DFT results

Task: estimate the transition-state theory on rev-vdW-DF2//r²SCAN+rVV10 result for the reaction Mo(CO)6 → Mo(CO)5* + CO on chlorinated (-111) face of monoclinic-phase HfO2 with 2.3 singly coordinated and 6.9 bridging Cl ligands per nm² (1.31 nm² supercell, gas pressure 10 Pa) (remark: this method missed its lab check on sticking probabilities; includes the strain of a crowded layer).
Answer: log10 of the net turnover frequency in s⁻¹ at 150 °C, neglecting competing reactions -12.6, log10 of the net turnover frequency in s⁻¹ at 250 °C, neglecting competing reactions -9.9, log10 of the net turnover frequency in s⁻¹ at 350 °C, neglecting competing reactions -8.1 and log10 of the net turnover frequency in s⁻¹ at 450 °C, neglecting competing reactions -6.8

Task: estimate the transition-state theory on r²SCAN+rVV10 result for the reaction Mo(NMe2)3* + H2 → MoH(NMe2)2* + HNMe2 on β-Si3N4(0001) with 6.0 OH and 6.0 NH per nm², carrying the product of O-H* + Mo(NMe2)4 → O-Mo(NMe2)3* + HNMe2 (1.50 nm² supercell, gas pressure 10 Pa) (remark: not checked against measurements; a bond of the adsorbed molecule is much longer than in the gas; the precursor's own reaction is doubtful; the slab has a lower form).
Answer: log10 of the net turnover frequency in s⁻¹ at 150 °C, neglecting competing reactions -10.5, log10 of the net turnover frequency in s⁻¹ at 250 °C, neglecting competing reactions -8.0, log10 of the net turnover frequency in s⁻¹ at 350 °C, neglecting competing reactions -6.3 and log10 of the net turnover frequency in s⁻¹ at 450 °C, neglecting competing reactions -5.1

Q: What does r²SCAN+rVV10 give for bis(acetylacetonato)dicarbonylruthenium adsorbed on a full inhibitor layer of acetic acid (bound by AcOH → C2H3O2* + ½ H2; 7.6 per nm²) on bare Ru(0001) (1.57 nm² cell) (remark: not checked against measurements)?
A: The molecular adsorption energy, E(surface + molecule) − E(surface) − E(molecule) is -0.55 eV.

Task: estimate the transition-state theory on r²SCAN+rVV10 result for bis(ethylbenzene)molybdenum adsorbed on native oxide of molybdenum, modeled as amorphous MoO3 with 4.1 OH per nm² (1.46 nm² supercell, gas pressure 10 Pa) (remark: not checked against measurements; one patch of a glass that a learned potential made).
Answer: log10(equilibrium coverage) of the molecularly adsorbed species at 250 °C, as a fraction of sites and with reactions neglected 0.0

Q: What does transition-state theory on HSE06-D3(BJ)//r²SCAN+rVV10 give for the reaction O-H* + MoF6 → O-MoF5* + HF on (3 OH + 1 H2O) per 4 top Ga atoms on GaN(0001) (1.05 nm² supercell, gas pressure 10 Pa) (remark: r2SCAN+rVV10 missed its lab check on sticking probabilities; a higher saddle may lie on the way; includes a surface proton's move; the polar slab has an unscreened field; the slab has a lower form)?
A: The log10 of the net turnover frequency in s⁻¹ at 150 °C, neglecting competing reactions is 4.2, the log10 of the net turnover frequency in s⁻¹ at 250 °C, neglecting competing reactions is 4.2, the log10 of the net turnover frequency in s⁻¹ at 350 °C, neglecting competing reactions is 4.2 and the log10 of the net turnover frequency in s⁻¹ at 450 °C, neglecting competing reactions is 4.1.

Q: What does transition-state theory on optB88-vdW//r²SCAN+rVV10 give for tricarbonyl(1,3-cyclohexadiene)ruthenium adsorbed on a-WO3 with 4.1 OH/nm² (W native oxide model) (1.46 nm² supercell, gas pressure 10 Pa) (remark: not checked against measurements; one patch of a glass that a learned potential made)?
A: The log10(equilibrium coverage) of the molecularly adsorbed species at 250 °C, as a fraction of sites and with reactions neglected is -6.2.

Task: estimate the transition-state theory on HSE06-D3(BJ)//r²SCAN+rVV10 result for tris(tert-butoxy)(hydroxy)silane adsorbed on a full inhibitor layer of (dimethylamino)trimethylsilane (bound by SiMe3(NMe2) + H* → SiC3H9* + C2H7N; 2.8 per nm²) on OH-terminated amorphous SiO2 (4.1 OH nm⁻²) (lateral cell area: 1.45 nm²) (remark: not checked against measurements; one patch of a glass that a learned potential made; the slab has a lower form; with estimated vibrations).
Answer: 150 °C rate constant for desorption as the intact molecule, as log10(k/s⁻¹) 11.4 and 250 °C rate constant for desorption as the intact molecule, as log10(k/s⁻¹) 13.0

Task: estimate the transition-state theory on r²SCAN+rVV10 result for the reaction O-H* + HfCl4 → O-HfCl3* + HCl at a full inhibitor layer of 3-hexyne (bound by hexyne + H* → C6H11*; 2.8 per nm²), less one molecule per cell, on native cobalt oxide, modelled as wurtzite CoO(0001) with 5.7 bridging OH/nm² (1.40 nm² supercell, gas pressure 10 Pa) (remark: not checked against measurements; from a constrained structure, not a true saddle; the products lie above the transition state; with estimated vibrations).
Answer: Arrhenius parameter E_a for the rate constant from the adsorbed state at 250 °C 1.09 eV, log10 of the pre-exponential factor for the reaction from the adsorbed state in s⁻¹ at 250 °C 13.1, log k (base 10, k in s⁻¹) for the surface reaction from the adsorbed state at 250 °C 2.6 and log10 of the fraction of impinging molecules that react at 250 °C 0.0

Task: estimate the rev-vdW-DF2//r²SCAN+rVV10 result for the reaction InCp → In* + C5H5* (InCp = (cyclopentadienyl)indium) at a full inhibitor layer of butanethiol (bound by BuSH → C4H9S* + ½ H2; 5.9 per nm²) on clean (110) facet of Mo (lateral cell area: 1.54 nm²) (remark: not checked against measurements; other bonds change too; the inhibitors move aside, over an unknown barrier).
Answer: reaction energy from the separated reactants to the adsorbed products 1.54 eV

Task: estimate the optB88-vdW//r²SCAN+rVV10 result for the reaction Hf(NEtMe)4 → Hf(NEtMe)3* + NEtMe* (Hf(NEtMe)4 = tetrakis(ethylmethylamido)hafnium) on OH-terminated amorphous InGaZnO4 (6.9 OH nm⁻²) (lateral cell area: 2.33 nm²) (remark: not checked against measurements; one patch of a glass that a learned potential made; the slab has a lower form).
Answer: reaction energy from the separated reactants to the adsorbed products -1.77 eV

Q: What does r²SCAN+rVV10 give for a 4H-SiC(0001) slab with every top-layer silicon atom terminated by one OH group (lateral cell area: 1.80 nm²) (remark: on the hexagonally stacked one of this polytype's two terraces)?
A: The energy of the highest occupied electronic state of the slab with respect to the vacuum level is -5.77 eV and the E_LUMO of the slab relative to E_vac is -2.99 eV.

Task: estimate the transition-state theory on rev-vdW-DF2//r²SCAN+rVV10 result for the reaction Ru(tmm)(CO)3 → Ru(tmm)(CO)2* + CO* (Ru(tmm)(CO)3 = tricarbonyl(trimethylenemethane)ruthenium) at a full inhibitor layer of butanethiol (bound by BuSH → C4H9S* + H*; 4.4 per nm²) on bare Pnma-NiSi(010) (b < a, c) (1.13 nm² supercell, gas pressure 10 Pa) (remark: not checked against measurements; the slab has a lower form; with estimated vibrations).
Answer: log k (base 10, k in s⁻¹) for the surface reaction from the adsorbed state at 250 °C -9.3

Q: What does transition-state theory on r²SCAN+rVV10 give for RuO4 adsorbed on a full inhibitor layer of hexanethiol (bound by HexSH → C6H13S* + ½ H2; 5.6 per nm²) on clean TiN(100) (lateral cell area: 1.78 nm²) (remark: not checked against measurements; with estimated vibrations)?
A: The molecular desorption activation energy from the local Arrhenius slope at 250 °C is 0.46 eV, the 150 °C rate constant for desorption as the intact molecule, as log10(k/s⁻¹) is 9.9, the 250 °C rate constant for desorption as the intact molecule, as log10(k/s⁻¹) is 11.0 and the 350 °C rate constant for desorption as the intact molecule, as log10(k/s⁻¹) is 11.7.

Q: What does optB88-vdW//r²SCAN+rVV10 give for tetrakis(dimethylamido)hafnium adsorbed on a full inhibitor layer of diethyl disulfide (bound by Et2S2 → 2 C2H5S*; 2.7 per nm²), less one molecule per cell, on clean (110) facet of W (lateral cell area: 1.48 nm²) (remark: not checked against measurements)?
A: The molecular adsorption energy, E(surface + molecule) − E(surface) − E(molecule) is -1.13 eV.

Q: What does transition-state theory on r²SCAN+rVV10 give for the reaction MoCl5 → MoCl4* + Cl* at a full inhibitor layer of aniline (bound by aniline + OH* → C6H6N* + H2O; 3.3 per nm²) on OH-terminated hexagonal La2O3(0001) at a coverage of 10.0 OH nm⁻² (1.20 nm² supercell, gas pressure 10 Pa) (remark: not checked against measurements; a higher saddle may lie on the way; an unconfirmed saddle; other bonds change too; the adsorbed precursor is ionized, so this holds only at about one per cell; the inhibitors move aside, over an unknown barrier; the slab has a lower form; the surface has many forms, and lower ones may exist; with estimated vibrations)?
A: The log10 of the pre-exponential factor for the reaction from the adsorbed state in s⁻¹ at 400 °C is 11.2 and the log k (base 10, k in s⁻¹) for the surface reaction from the adsorbed state at 400 °C is 6.5.

Q: What does r²SCAN+rVV10 give for triethylaluminium adsorbed on a full inhibitor layer of aniline (bound by aniline → C6H6N* + ½ H2; 5.4 per nm²) on clean (111) facet of Cu (lateral cell area: 1.48 nm²)?
A: The shortest distance from the molecule's Al to an inhibitor's H is 2.56 Å, the z-position of the precursor Al relative to the top heavy atom of the undisturbed layer is 3.1 Å and the net Bader charge on the adsorbed molecule is 0.00 e.